| Crystal | Symmetry | Functional | Hyperbolic spectral bandwidth Δ(ħω) [eV] | ⟨ε_2^inter⟩ (800–2500 nm) |
|---|---|---|---|---|
| Co2Cu | P-3m1 | DFT-r2SCAN | 0.00 | 30 |
| Ag6LaSr2 | P6/mmm | DFT-r2SCAN | 0.00 | 26 |
| SrGa5 | I4/mmm | DFT-r2SCAN | 0.47 | 30 |
| AuRh3Sn4Sr2 | P-4m2 | DFT-r2SCAN | 0.00 | 36 |
| Pd5Pt4 | I4/mmm | DFT-r2SCAN | 0.00 | 38 |
| Ba2AuTe2F2 | P-4m2 | r2SCAN+rVV10 | 0.78 | 0.40 |
| Ag6Zn5 | C2/m | DFT-r2SCAN | 0.00 | 41 |
| NiSrZn | P-6m2 | DFT-r2SCAN | 0.00 | 22 |
| Ba3Zn4In2 | C2/m | DFT-r2SCAN | 0.00 | 36 |
| AgBr6Ir | C2/m | r2SCAN+rVV10 | 0.46 | 7.5 |
| AlAu4Ca2Si3 | P-4m2 | DFT-r2SCAN | 0.00 | 21 |
| Fe3Mn | P-6m2 | DFT-r2SCAN | 0.00 | 21 |
| AuZr2 | I4/mmm | DFT-r2SCAN | 0.00 | 38 |
| Au2LiMg4Pd | R-3m | DFT-r2SCAN | 0.00 | 47 |
| PPd2SiSr | I4mm | DFT-r2SCAN | 0.00 | 21 |
| ordered Zr0.5Ti1.5Mo | P4/mmm | DFT-r2SCAN | 0.00 | 53 |
| EuCu2Ga3 | P6/mmm | DFT-r2SCAN | 0.00 | 41 |
| Cu2GaPt | P4/mmm | DFT-r2SCAN | 0.00 | 29 |
| Cu3Ga2Ti3 | Pmmm | DFT-r2SCAN | 0.00 | 33 |
| BaMg11 | I41/amd | DFT-r2SCAN | 0.00 | 80 |
| Sr2MgCu4Ga3 | P-4m2 | DFT-r2SCAN | 0.00 | 35 |
| ordered YTe0.5Se0.25S0.25 | P2/m | r2SCAN+rVV10 | 0.78 | 23 |
| Ca4IrPt | C2/c | DFT-r2SCAN | 0.00 | 29 |
| AsNi5Se2 | I4/mmm | r2SCAN+rVV10 | 0.00 | 27 |
| NbSn2Ti5 | I4/mmm | DFT-r2SCAN | 0.00 | 42 |
| α-Ti | - | DFT-r2SCAN | 0.00 | 38 |
| Ga2IrSr8 | C2/m | DFT-r2SCAN | 0.00 | 25 |
| AuMg3Pt2Y3 | P-62m | DFT-r2SCAN | 0.00 | 39 |
| GaLa2Pt6Si | Pmmn | DFT-r2SCAN | 0.00 | 35 |
| InSnSr | P-6m2 | DFT-r2SCAN | 0.00 | 15 |
| Y2Pd2Cu3 | C2/m | DFT-r2SCAN | 0.00 | 45 |
| Ca2Cu9Y | R-3m | DFT-r2SCAN | 0.00 | 49 |